| Crystal | Case | Functional | Remark | Energy relative to 3 perovskite BaSnO3 + 1 rock-salt BaO [meV per formula unit] |
|---|---|---|---|---|
| Ba4Sn3O10 (Ruddlesden-Popper) | fully relaxed | r2SCAN+rVV10 | not checked against measurements | -456.4 |